First-principles data

CH₃ adsorbed on the (211) face of rhodium already covered with 1.7 cyclopentadienyl ligands per square nanometer, 1.78 nm² cell by r²SCAN+rVV10//rev-vdW-DF2 (remark: the same calculation in rev-vdW-DF2 missed its lab check on clean surfaces; the search may have missed a lower arrangement of the layer; the slab's lower magnetic state isn't used) => adsorption energy (negative values indicate binding) -2.36 eV
acetylacetone (enol) adsorbed on fluorinated bixbyite Y2O3(111), with 9.3 F per nm², coverage 0.52 per nm², intact by ωB97M-V//r²SCAN+rVV10 (remark: not checked against measurements; one of several forms of this termination; at best metastable, as a reacted form is lower in r2SCAN+rVV10) => E_ads (negative for stable adsorption) -1.52 eV
CH₃C(O)CHCCH₂ adsorbed on Al/Cu-terminated η2-CuAl (001) (b < c < a axis convention) by optB88-vdW//rev-vdW-DF2 (remark: the same calculation in rev-vdW-DF2 missed its lab check) => adsorption energy (negative values indicate binding) -3.45 eV, ΔEf (vs. CH₄(g), H₂O(g), H₂(g)) 3.70 eV
HBr/fluorinated rutile-GeO₂(110) (F_t 5.6 nm⁻², F_br 5.6 nm⁻²), coverage 0.93 per nm², intact by RPBE-D3//r²SCAN+rVV10 (remark: not checked against measurements; depends on the slab's thickness) => E_ads (negative for stable adsorption) -0.24 eV
SiCl4 adsorbed on Co/Si-terminated CoSi(100) precovered with 1.9 (EtCp) per nm², 1.56 nm² cell by r²SCAN+rVV10//rev-vdW-DF2 (remark: the same calculation in rev-vdW-DF2 missed its lab check on clean surfaces; the slab's lower magnetic state isn't used) => adsorption energy (negative values indicate binding) -0.60 eV
adsorbed RuOF₄ on Ru(0001) with preadsorbed Al at 13.8 atoms/nm², 1.02 nm² cell by RPBE//rev-vdW-DF2 (remark: the same calculation in rev-vdW-DF2 missed its lab check on clean surfaces; an adsorbed state may be short-lived; it may split as it lands) => adsorption energy (negative values indicate binding) -6.35 eV, adsorption energy penalty vs. the clean surface (positive = weaker binding) -3.37 eV
HNMe2 adsorbed on hydroxylated α-Al2O3(0001), with 5.1 terminal OH and 5.1 bridging OH per nm², coverage 0.73 per nm², intact by ωB97M-V//r²SCAN+rVV10 (remark: not checked against measurements; at best metastable, as a reacted form is lower in r2SCAN+rVV10; a bond of the surface opens) => E_ads (negative for stable adsorption) -1.36 eV
SiMe3(NMe2) adsorbed on bare Si(111), with adatoms and rest atoms (2×2), coverage 0.65 per nm², intact by HSE06-D3//r²SCAN+rVV10 (remark: the same calculation in r2SCAN+rVV10 missed its lab check) => E_ads (negative for stable adsorption) -1.77 eV
AlEt3 adsorbed on Si0.5Ge0.5(100)-(2×1), with one Cl on each dimer atom, coverage 0.82 per nm², intact by rev-vdW-DF2//r²SCAN+rVV10 (remark: not checked against measurements; one random arrangement of the alloy; counts from the monomer, though the vapour can be largely dimers; at best metastable, as a reacted form is lower in r2SCAN+rVV10) => E_ads (negative for stable adsorption) -0.55 eV
SiClI₃ on a tetragonal MoSi₂(110) surface terminated by both Mo and Si atoms by rev-vdW-DF2 (remark: this method missed its lab check) => adsorption energy (negative values indicate binding) -3.15 eV, ΔE_form (ref. HCl(g), SiH₄(g), HI(g), H₂(g)) -5.90 eV
Si2H6 adsorbed on Ge(100)-(2×1), with one OH and one H on each dimer, and every OH on the same side of the row, coverage 0.78 per nm², intact by HSE06-D3//r²SCAN+rVV10 (remark: not checked against measurements; at best metastable, as a reacted form is lower in r2SCAN+rVV10) => E_ads (negative for stable adsorption) -0.55 eV
AlH(CH₃)₂ adsorbed on the N(CH₃)₂-precovered Al-terminated Al₃Ti(110) surface (3.6 N(CH₃)₂/nm²), 1.4 nm² cell by RPBE//rev-vdW-DF2 (remark: the same calculation in rev-vdW-DF2 missed its lab check on clean surfaces; the layer rearranges into a higher form than its reference, and a lower one may exist; an adsorbed state may be short-lived; it may split as it lands) => adsorption energy (negative values indicate binding) 0.01 eV